Computed values

At the r²SCAN+rVV10 level, vanadium(V) oxyfluoride (space group Cc) shows a formation energy of -2.86 eV per atom.
At the r²SCAN level, AgYTe2 (space group P-42_1m) shows a formation energy of -1.10 eV per atom.
According to r²SCAN+rVV10, Pd3NaH2 (space group Cmmm) has a volume of 11.2 Å³ per atom.
At the r²SCAN level, the (21-30) surface of Sm3Ni2RuAl3 (space group P-62m) (no spin) shows a surface energy of 1.38 J/m².
At the r²SCAN level, magnesium indium selenide (space group I-4) shows a density of 4.68 g/cm³, an energy above competing phases of 6 meV/atom and a cohesive energy of 3.30 eV/atom.
At the r²SCAN level, ZnCuNi (space group Imm2) shows a volume of 11.6 Å³ per atom.
According to LDA, rhodium vanadate (space group Pnma) has a density of 5.22 g/cm³.
According to HSE, CeP2O7 (space group Pa-3) has a calculated least direct gap of 3.43 eV.
According to GGA-PBE, Os4AcCsP4 (space group P4/mmm) has a volume of 21.3 Å³ per atom.
According to GGA-PBE, CaCuSb (space group P63/mmc) has a magnetic moment of 0.00 μB per atom.
According to r²SCAN, a (10-11)-oriented SnPtSc surface (space group P-62m) has a surface energy of 1.18 J/m².
According to r²SCAN, Pd2LaP2 (space group I4/mmm) has a density of 7.79 g/cm³, an energy above competing phases of 17 meV/atom, a cohesive energy of 4.87 eV/atom and a states at Fermi level of 0.29 per eV per atom.
At the vdW-DF3-opt2 level, AuCsAs4O6 (space group P6/mmm) shows a formation energy of -1.21 eV per atom.
According to r²SCAN, TcW4P5 (space group P-6m2) has a formation energy of -0.44 eV per atom.
According to vdW-DF-cx, the (001) surface of Cs2SnO3 (space group Cmcm) has a surface energy of 0.59 J/m².
According to r²SCAN, Pt2YSi2 (space group P4/nmm) has a magnetic moment of 0.00 μB per atom.
According to GGA-PBE, BePt (space group P4/mmm) has a volume of 11.6 Å³ per atom.
At the VASP (RPBE) level, the Au3Pt overlayer on Re-covered Os(0001) held at 200 °C shows a d-band centre of -3.77 eV, a lowest exchange energy with the second layer of 1.57 eV, a CO adsorption energy of -1.10 eV, a M-CO stretch of atop CO of 450 cm⁻¹ and a CO coverage of 0.052 ML.
At the r²SCAN level, molybdenum(VI) dichloride dioxide (space group Fmm2) shows a formation energy of -1.63 eV per atom. When MoO2Cl2 (phase not stated) is measured, the formation enthalpy is -732.1 kJ/mol (298 K).
According to VASP (PBEsol), GaSb containing 10^19 Zn atoms/cm³, grown at 450 °C and anion richness 0.5 (0 = anion-poor, 1 = anion-rich) has a log10 of the holes per cm³ of 19.18, a log10 of the compensating charge per cm³ of 12.39 and a supersaturation of -0.599 eV.
According to r²SCAN+rVV10, the (331) surface of Sc2OsZn (space group Fm-3m) has a surface energy of 1.99 J/m².
According to r²SCAN+rVV10, TiUO5 (space group P222_1) has a calculated band gap of 1.26 eV.
At the r²SCAN, with faces that PET-OMat relaxed and DFT didn't level, cubic barium stannate shows a formation energy of a 5 nm particle, from slabs that a learned potential alone relaxed of -2.353 eV per atom.
At the r²SCAN level, GaAs: GaAs with 1 Te added and 3 As removed, in charge state −1, structure ff48ef shows an energy from the start of -1.96 eV.
According to PET-MAD (on structures that it relaxed, not DFT), a (010)-oriented tungsten diphosphide surface (space group Cmc2_1) has a barrier to splitting gaseous H2 by a learned potential, which relaxed the structures of 0.21 eV and a barrier to splitting adsorbed H2 by a learned potential, which relaxed the structures of 0.30 eV.
At the r²SCAN level, In2CsF7 (space group Cmmm) shows a volume of 15.8 Å³ per atom.
At the DFT code (PBEsol) level, ZrO2: monoclinic ZrO2 with 2 Al and 1 Cl added, and 2 Zr removed, in charge state −1, structure b98b2e shows an energy from the start of -1.51 eV.
According to r²SCAN, Ca3Na2K2H10 (space group I4/mmm) has a formation energy of -0.43 eV per atom.
According to VASP (PBEsol), AlAs containing 10^19.5 Be atoms/cm³, grown at 550 °C and anion richness 0.8 (0 = anion-poor, 1 = anion-rich) has a log10 of the holes per cm³ of 19.50, an acceptor level of 0.0578 eV and a supersaturation of -0.0122 eV.
According to HSE, CsSbO2 (space group C2/c) has a calculated band gap of 3.46 eV.
At the HSE level, Cs3OCl (space group Pnma) shows a calculated least direct gap of 3.08 eV.
According to r²SCAN+rVV10, CuTe2I (space group P2_1/c) has a formation energy of -0.14 eV per atom.